First-principles data

Within HSE06, Cu3Pt2Sr (P6/mmm) is found to have a calculated band gap Eg of 0.0 eV.